DFT results

1. amorphous gallium zinc oxide with an atomic Ga:Zn ratio of 2:1, Zn atom (bonded to 3 O and 1 H; to 5 O without the defect; 1.93 Å from the defect) at an O vacancy holding two H (charge 0; as two H on metals; the missing O was bonded to 2 Ga and 2 Zn; nearest metals Ga at 2.2 Å, Ga at 2.4 Å, Zn at 2.5 Å, Zn at 2.6 Å and Ga at 3.6 Å): HSE06 on r2SCAN geometries (remark: such values missed their lab check; a learned potential made the glass) quadrupole coupling C_Q of ⁶⁷Zn 30.4 MHz
2. a-InGaZnO (In:Ga:Zn = 3:2:1), Zn atom (bonded to 4 O; 3.49 Å from the defect) at an O vacancy holding one H (charge -1; as H on metal; the missing O was bonded to 1 In, 1 Ga and 2 Zn; nearest metals Ga at 1.8 Å, Zn at 1.8 Å, In at 2.4 Å, Zn at 2.4 Å and Ga at 2.6 Å): LAK on r2SCAN geometries (remark: such values missed their lab check; a learned potential made the glass; it may ionize in a larger cell; metals trap two of the electrons, and in HSE06 such forms are almost never as stable as charge +1; the sign means little, as η is near 1) quadrupole coupling C_Q of ⁶⁷Zn -25.8 MHz
3. amorphous indium zinc oxide with an atomic In:Zn ratio of 1:3, Zn atom (bonded to 4 O at 1.95 to 2.02 Å), quenched sample no. 6, free of defects: r2SCAN with semicore states (remark: such values missed their lab check; a learned potential made the glass) quadrupole coupling C_Q of ⁶⁷Zn 15.2 MHz
4. amorphous In-Ga-Zn oxide (In:Ga:Zn = 1:2:1), Zn atom (bonded to 4 O; 3.70 Å from the defect) at interstitial H (charge -1; as H on metal; nearest metals Ga at 1.5 Å, Zn at 2.3 Å, Ga at 3.1 Å, Ga at 3.2 Å and Ga at 3.2 Å): r²SCAN (remark: such values missed their lab check; a learned potential made the glass; usually not the lowest form at this charge) quadrupole coupling C_Q of ⁶⁷Zn 19.5 MHz, field-gradient asymmetry η 0.61
5. amorphous gallium zinc oxide with an atomic Ga:Zn ratio of 1:2, Zn atom (bonded to 4 O at 1.90 to 2.21 Å), quenched sample no. 3, free of defects: LAK on r2SCAN geometries (remark: such values missed their lab check; a learned potential made the glass; the sign means little, as η is near 1) quadrupole coupling C_Q of ⁶⁷Zn -26.0 MHz
6. amorphous indium zinc oxide with an atomic In:Zn ratio of 1:2, Zn atom (bonded to 5 O; 3.51 Å from the defect) at an O vacancy holding one H (charge -1; as H on metal; the missing O was bonded to 2 In and 2 Zn; nearest metals Zn at 1.9 Å, In at 1.9 Å, Zn at 2.4 Å, In at 2.6 Å and Zn at 3.0 Å): r²SCAN (remark: such values missed their lab check; a learned potential made the glass; it may ionize in a larger cell; metals trap two of the electrons, and in HSE06 such forms are almost never as stable as charge +1) quadrupole coupling C_Q of ⁶⁷Zn -15.6 MHz, field-gradient asymmetry η 0.64
7. amorphous indium zinc oxide with an atomic In:Zn ratio of 1:1, Zn atom (bonded to 5 O at 1.96 to 2.20 Å), quenched sample no. 5, free of defects: r2SCAN with semicore states (remark: such values missed their lab check; a learned potential made the glass) quadrupole coupling C_Q of ⁶⁷Zn -14.5 MHz
8. amorphous indium zinc oxide with an atomic In:Zn ratio of 1:5, Zn atom (bonded to 4 O at 1.86 to 2.04 Å), quenched sample no. 5, free of defects: LAK on r2SCAN geometries (remark: such values missed their lab check; a learned potential made the glass) quadrupole coupling C_Q of ⁶⁷Zn -26.3 MHz
9. a-InGaZnO (In:Ga:Zn = 1:4:1), Zn atom (bonded to 4 O; 3.70 Å from the defect) at an O vacancy holding two H (charge 0; as two H on metals; the missing O was bonded to 1 In, 1 Ga and 1 Zn; nearest metals Zn at 2.1 Å, Ga at 2.2 Å, In at 2.6 Å, Ga at 2.8 Å and Zn at 3.1 Å): LAK on r2SCAN geometries (remark: such values missed their lab check; a learned potential made the glass) quadrupole coupling C_Q of ⁶⁷Zn 25.0 MHz
10. a-InGaZnO (In:Ga:Zn = 2:3:1), Zn atom (bonded to 4 O; to 5 O without the defect; 3.39 Å from the defect) at interstitial H (charge -1; as H on metal; nearest metals Ga at 1.7 Å, Zn at 1.8 Å, Ga at 2.7 Å, Ga at 3.1 Å and In at 3.2 Å): HSE06 on r2SCAN geometries (remark: such values missed their lab check; a learned potential made the glass; usually not the lowest form at this charge) quadrupole coupling C_Q of ⁶⁷Zn 26.3 MHz
11. amorphous In-Ga-Zn oxide (In:Ga:Zn = 2:1:3), Zn atom (bonded to 4 O at 1.94 to 2.08 Å), defect-free, quenched sample 3: LAK on r2SCAN geometries (remark: such values missed their lab check; a learned potential made the glass) quadrupole coupling C_Q of ⁶⁷Zn 19.5 MHz
12. a-InGaZnO (In:Ga:Zn = 10:1:1), Zn atom (bonded to 5 O at 1.91 to 2.30 Å), quenched sample no. 5, free of defects: LAK on r2SCAN geometries (remark: such values missed their lab check; a learned potential made the glass) quadrupole coupling C_Q of ⁶⁷Zn -27.0 MHz
13. amorphous In-Ga-Zn oxide (In:Ga:Zn = 4:1:1), Zn atom (with a share of the trapped electrons; neighbours O at 1.93, 1.94 and 2.15 Å; nearest metal In at 2.64 Å; 1.76 Å from the defect) at an O vacancy with one H 3.6 Å away (charge -1; as H on metal; the missing O was bonded to 2 In, 1 Ga and 1 Zn; the metals nearest to the vacant site are Zn at 1.8 Å, In at 1.8 Å, Zn at 2.5 Å, In at 2.7 Å and In at 3.5 Å): LAK on r2SCAN geometries (remark: such values missed their lab check; a learned potential made the glass; it may ionize in a larger cell; metals trap two of the electrons, and in HSE06 such forms are almost never as stable as charge +1) quadrupole coupling C_Q of ⁶⁷Zn 24.5 MHz, field-gradient asymmetry η 0.33
14. a-InGaZnO (In:Ga:Zn = 3:1:2), Zn atom (neighbours O at 2.01, 2.08, 2.11, 2.13, 2.18 and 2.43 Å; nearest metal Ga at 2.77 Å; 3.75 Å from the defect) at an O vacancy (charge +2; the missing O was bonded to 3 In; nearest metals In at 2.5 Å, In at 2.6 Å, In at 3.0 Å, Zn at 3.2 Å and Zn at 3.4 Å): HSE06 on r2SCAN geometries (remark: such values missed their lab check; a learned potential made the glass) quadrupole coupling C_Q of ⁶⁷Zn 14.6 MHz, field-gradient asymmetry η 0.65
15. a-InGaZnO4 (cooling rate 3 K/ps), Zn atom (bonded to 4 O; 2.87 Å from the defect) at an O vacancy (charge +2; the missing O was bonded to 1 Ga and 2 Zn; nearest metals Zn at 2.1 Å, Ga at 2.1 Å, Zn at 2.9 Å, In at 2.9 Å and Ga at 3.1 Å): LAK on r2SCAN geometries (remark: such values missed their lab check; a learned potential made the glass; includes a lasting rearrangement of the glass) quadrupole coupling C_Q of ⁶⁷Zn 33.3 MHz
16. amorphous Ga-Zn oxide (Ga:Zn = 1:1), Zn atom (neighbours O at 1.86, 1.88 and 1.89 Å; nearest metal Zn at 2.98 Å; 2.13 Å from the defect) at an O vacancy (charge +2; the missing O was bonded to 4 Zn; nearest metals Zn at 1.8 Å, Zn at 2.1 Å, Zn at 2.4 Å, Zn at 2.5 Å and Ga at 3.0 Å): LAK on r2SCAN geometries (remark: such values missed their lab check; a learned potential made the glass) quadrupole coupling C_Q of ⁶⁷Zn 55.9 MHz, field-gradient asymmetry η 0.32
17. amorphous In-Zn oxide (In:Zn = 2:1), Zn atom (bonded to 4 O; 3.18 Å from the defect) at interstitial H (charge -1; as a hydroxyl; nearest metals Zn at 2.3 Å, Zn at 2.4 Å, Zn at 2.7 Å, In at 2.7 Å and In at 3.0 Å): HSE06 on r2SCAN geometries (remark: such values missed their lab check; a learned potential made the glass; it may ionize in a larger cell; metals trap two of the electrons, and in HSE06 such forms are almost never as stable as charge +1) quadrupole coupling C_Q of ⁶⁷Zn 13.0 MHz
18. amorphous gallium zinc oxide with an atomic Ga:Zn ratio of 5:1, Zn atom (bonded to 4 O at 1.92 to 1.99 Å), quenched sample no. 6, free of defects: LAK on r2SCAN geometries (remark: such values missed their lab check; a learned potential made the glass) quadrupole coupling C_Q of ⁶⁷Zn -15.2 MHz
19. a-InGaZnO (In:Ga:Zn = 3:1:1), Zn atom (neighbours O at 1.90, 1.91 and 1.94 Å; nearest metal In at 2.97 Å; 3.68 Å from the defect) at interstitial H (charge +1; as a hydroxyl; nearest metals Ga at 2.4 Å, In at 2.6 Å, In at 2.7 Å, Zn at 2.8 Å and In at 3.0 Å): HSE06 on r2SCAN geometries (remark: such values missed their lab check; a learned potential made the glass) quadrupole coupling C_Q of ⁶⁷Zn 48.7 MHz, field-gradient asymmetry η 0.17
20. a-InGaZnO (In:Ga:Zn = 1:1:2), Zn atom (bonded to 4 O at 1.90 to 2.10 Å), quenched sample no. 7, free of defects: LAK on r2SCAN geometries (remark: such values missed their lab check; a learned potential made the glass) quadrupole coupling C_Q of ⁶⁷Zn -20.9 MHz
21. amorphous In-Ga-Zn oxide (In:Ga:Zn = 1:1:4), Zn atom (bonded to 4 O; to 5 O without the defect; 2.47 Å from the defect) at an O vacancy (charge 0; the missing O was bonded to 2 Ga and 2 Zn; nearest metals Ga at 1.5 Å, Ga at 1.6 Å, Zn at 2.5 Å, Zn at 2.8 Å and Zn at 3.3 Å): HSE06 on r2SCAN geometries (remark: such values missed their lab check; a learned potential made the glass; includes a lasting rearrangement of the glass) quadrupole coupling C_Q of ⁶⁷Zn -15.0 MHz
22. a-InGaZnO (In:Ga:Zn = 1:3:6), Zn atom (bonded to 4 O; 3.39 Å from the defect) (the higher in coupling of 2 such) at an O vacancy holding one H (charge -1; as H on metal; the missing O was bonded to 1 Ga and 2 Zn; nearest metals Ga at 1.8 Å, Zn at 1.9 Å, Zn at 2.5 Å, Ga at 2.9 Å and Zn at 3.4 Å): LAK on r2SCAN geometries (remark: such values missed their lab check; a learned potential made the glass; it may ionize in a larger cell; metals trap two of the electrons, and in HSE06 such forms are almost never as stable as charge +1) quadrupole coupling C_Q of ⁶⁷Zn 20.4 MHz
23. amorphous gallium zinc oxide with an atomic Ga:Zn ratio of 1:5, Zn atom (bonded to 3 O; to 4 O without the defect; 1.49 Å from the defect) at an O vacancy (charge 0; the missing O was bonded to 1 Ga and 2 Zn; nearest metals Ga at 1.5 Å, Zn at 1.5 Å, Zn at 1.8 Å, Ga at 3.1 Å and Zn at 3.2 Å): LAK on r2SCAN geometries (remark: such values missed their lab check; a learned potential made the glass) quadrupole coupling C_Q of ⁶⁷Zn 7.2 MHz